Simulation summary

Compound  Method  Remark  log10(k_des/s⁻¹) at 200 °C  log10(k_des/s⁻¹) at 300 °C  log10(k_des/s⁻¹) at 400 °C
SiBr₃I(ads) on the mixed Mo–Si termination of tetragonal MoSi₂(110)  detailed balance with unit sticking on optB88-vdW//rev-vdW-DF2  the same calculation in rev-vdW-DF2 missed its lab check on binding energies  -11.9  -6.9  -3.5
CH₂NH on the (0001) surface of ruthenium  detailed balance with unit sticking on rev-vdW-DF2  this method missed its lab check on binding energies  -2.5  1.0  3.4
cyclo[CH(CH2CH3)CH2CH2CH2CH2CH2] adsorbed on Mo(321)  detailed balance with unit sticking on r²SCAN+rVV10//rev-vdW-DF2  the same calculation in rev-vdW-DF2 missed its lab check on binding energies  4.7  6.9  8.4